First-principles data

compound & symmetry & system & method & remark & result \\
\hline
rutile TiO2 & P4_2/mnm & vanadium at the Ti position, total magnetic moment 1 μB for q = 0 and 2 μB for q = -1 & HISS & depends on the cell's size; the host also self-traps holes; such values missed their lab check & vertical emission energy if radiative (hole capture at charge -1) 1.17 eV; vertical photoionization energy (hole release from charge 0) 3.69 eV \\
6-layer MoS2 stacked as AbA BcB CaC AbA CaC BcB (anion sites upper case, cation sites lower case) & - & stacking written from the bottom layer up, anion sites capitalized & HSE06-D3(BJ) on r²SCAN+rVV10 geometries & not checked against measurements & electrostatic potential step (vacuum above minus below) -51.9 mV; out-of-plane 2D polarization (positive upward) -0.460 pC/m \\